Simulation summary

a single Nb adatom on Ag(100) | transition-state theory on PBEsol with r2SCAN+rVV10's prefactor (remark: the same calculation in r2SCAN+rVV10 missed its lab check on barriers) | hopping rate per path in the easiest direction at 25 °C: 1.4 s⁻¹ | hopping rate per path in the easiest direction at 100 °C: 410 s⁻¹ | hopping rate per path in the easiest direction at 250 °C: 270000 s⁻¹ | hopping rate per path in the easiest direction at 400 °C: 9.9e+06 s⁻¹
Al(CH3)3(a) + MoF5(a) → Al(CH3)3F(a) + MoF4(a) on a Mo(110) surface | rev-vdW-DF2 (remark: this method puts whole depositions too far uphill) | ΔE_rxn (species adsorbed separately): -0.47 eV
amorphous ternary oxide containing indium and gallium in a mole ratio of 2 to 1, In atom (bonded to 5 O; to 6 O without the defect; 2.65 Å from the defect) at an O vacancy (charge 0; the missing O was bonded to 2 In and 2 Ga; nearest metals Ga at 1.6 Å, Ga at 1.7 Å, In at 2.6 Å, In at 2.8 Å and Ga at 3.4 Å) | DFT-r2SCAN (remark: such values missed their lab check, which had only other elements; a learned potential made the glass; includes a lasting rearrangement of the glass) | ¹¹⁵In nuclear quadrupole coupling constant (C_Q): 211 MHz | EFG tensor asymmetry: 0.87
reconstructed, unterminated β-Si3N4(0001) slab, one impact of a neutral 50 eV Ar atom, impinging along the normal, 0.1 Å off the middle of the widest gap between top atoms, lateral distances 0.24 Å to N sitting 1.7 Å below the top and 1.54 Å to Si sitting 1.9 Å below the top, 0 K slab, depths referenced to the host's top atom (positive below, negative above) | r2SCAN molecular dynamics (remark: one trajectory, not a mean) | projectile's kinetic energy 38.7 fs into the simulation: 5.18 eV | projectile's kinetic energy 83.9 fs into the simulation: 0.18 eV | projectile's kinetic energy 150.9 fs into the simulation: 3.37 eV | projectile's kinetic energy 201.3 fs into the simulation: 3.95 eV | projectile's kinetic energy 229.1 fs into the simulation: 4.36 eV
4H-SiC, F_i-Ga_Si, 4H polytype, charge -1, spin 1/2, on the hexagonal site of Si, about C1 symmetry, nucleus: C with 4 Si at 1.87 to 1.89 Å, 2.82 Å from the atom with the most spin | DD-PBE0 on HSE06 geometries (remark: this charge is never the stable one) | A_iso(¹³C): 22.3 MHz | anisotropic ¹³C HFC A_aniso (A∥ = A_iso + 2A_aniso): 6.12 MHz | net unpaired spin inside the atomic Voronoi polyhedron: 0.057 electrons
adsorbed CHCNH → adsorbed CHCN + adsorbed H on θ-CuAl2(101) with Al/Cu termination | rev-vdW-DF2 (remark: this method missed its lab check) | forward activation barrier from the adsorbed reactant: 1.18 eV
the product complex of the gas-phase ligand exchange WBr5 + Al(CH3)2Cl → WBr4Cl + Al(CH3)2Br, doublet | PW6B95-D3(BJ)//ωB97X-D3(BJ) (remark: not checked against measurements; strong spin-orbit coupling is left out) | enthalpy at 298 K with respect to the infinitely separated reactants: -101.0 kJ mol⁻¹
monoclinic Ga2O3, Ca_Ga-C_O, charge 0, spin 1/2, on the O site with 3 Ga at a mean 1.91 Å and the Ga site with 6 O at a mean 2.00 Å, about C1 symmetry, nucleus: O with 3 Ga at 1.84 to 1.91 Å, 2.93 Å from the atom with the most spin | DFT-HSE06 | principal component of A(¹⁷O) with the smallest absolute value: -16.0 MHz | oxygen-17 hyperfine interaction tensor eigenvalue with the middle absolute value: -16.2 MHz | largest-magnitude principal value of the ¹⁷O hyperfine tensor: -29.2 MHz | core contribution to the ¹⁷O Fermi contact term: 3.06 MHz